formula; symmetry; functional; result
Cd4ZnHgTe6; Pm; r2SCAN meta-GGA; "D_calc 6.010 g/cm^3; average nearest-neighbor distance ⟨dNN⟩ 2.776 Å; length of lattice vector a 7.947 Å; b 4.581 Å; c 11.24 Å; β (conventional cell) 90.07 °"
Ba4AlFeNb2O12; Amm2; DFT (PBE); "D_calc 6.219 g/cm^3; average nearest-neighbor distance ⟨dNN⟩ 2.125 Å; length of lattice vector a 8.206 Å; b 8.079 Å; c 8.136 Å; avg. distance from Fe to its 6 NNs 2.110 Å"
YSc4AlN6; Cm; DFT (PBE); "D_calc 4.516 g/cm^3; average nearest-neighbor distance ⟨dNN⟩ 2.187 Å; length of lattice vector a 16.54 Å; b 3.187 Å; c 5.601 Å; β (conventional cell) 109.0 °"
Bi4SeS4Te; Cm; PBE+D3(BJ); "D_calc 7.109 g/cm^3; average nearest-neighbor distance ⟨dNN⟩ 2.813 Å; length of lattice vector a 19.03 Å; b 4.097 Å; c 7.072 Å; β (conventional cell) 97.19 °"
In4Sb3P; P-43m; DFT (PBEsol); "D_calc 5.520 g/cm^3; average nearest-neighbor distance ⟨dNN⟩ 2.683 Å; length of lattice vector a 6.361 Å; avg. distance from P to its 4 NNs 2.609 Å; avg. distance from Sb to its 4 NNs 2.806 Å"
NbSeSBr2; Cm; PBE+D3(BJ); "D_calc 4.936 g/cm^3; average nearest-neighbor distance ⟨dNN⟩ 2.459 Å; length of lattice vector a 6.563 Å; b 11.52 Å; c 6.908 Å; β (conventional cell) 110.4 °"
RbK3Se2Br6Cl6; R3m; r2SCAN+D3(BJ); "D_calc 3.348 g/cm^3; average nearest-neighbor distance ⟨dNN⟩ 2.689 Å; length of lattice vector a 7.180 Å; c 35.09 Å; avg. distance from K to its 9 NNs 3.532 Å; avg. distance from Rb to its 9 NNs 3.540 Å"
Hf2SiGeO8; P-1; DFT (PBE); "D_calc 7.511 g/cm^3; average nearest-neighbor distance ⟨dNN⟩ 1.882 Å; length of lattice vector a 4.658 Å; b 5.457 Å; c 5.473 Å; avg. distance from Hf to its 6 NNs 2.091 Å"
Al2In2PAs3; Pmm2; DFT (PBE); "D_calc 4.378 g/cm^3; average nearest-neighbor distance ⟨dNN⟩ 2.499 Å; length of lattice vector a 4.157 Å; b 8.347 Å; c 5.895 Å; avg. distance from In to its 4 NNs 2.629 Å"
Sn2PbSi2Ge5; C2; DFT (PBEsol); "D_calc 5.569 g/cm^3; average nearest-neighbor distance ⟨dNN⟩ 2.483 Å; length of lattice vector a 13.14 Å; b 5.918 Å; c 9.298 Å; β (conventional cell) 134.6 °"
Ba2ZrSnO6; Fm-3m; DFT (PBEsol); "D_calc 6.726 g/cm^3; average nearest-neighbor distance ⟨dNN⟩ 2.246 Å; length of lattice vector a 8.307 Å; avg. distance from Zr to its 6 NNs 2.082 Å; avg. distance from Sn to its 6 NNs 2.071 Å"
YScIn2Al8N12; Cm; DFT (PBE); "D_calc 4.245 g/cm^3; average nearest-neighbor distance ⟨dNN⟩ 1.948 Å; length of lattice vector a 11.79 Å; b 9.931 Å; c 5.696 Å; β (conventional cell) 118.8 °"